[ωB97M-V/SMD//B3LYP-D4 with no outer waters] [Ni(S2O3)(H2O)5](aq), octahedral, triplet, ligand bound by 1 S; ligand, in any protonation state: thiosulfate: Ni–S(ligand) Wiberg bond index = 0.32, lowest Ni–O(H2O) WBI = 0.14, highest WBI among the Ni–H2O bonds = 0.17
[ωB97M-V/SMD//B3LYP-D4 with no outer waters] [Ni(CH4N2S)(H2O)5]2+ in water, octahedral, triplet, ligand bound by 1 S; ligand, in any protonation state: thiourea: Ni–S(ligand) Wiberg bond index = 0.31, lowest Ni–O(H2O) WBI = 0.14, highest WBI among the Ni–H2O bonds = 0.16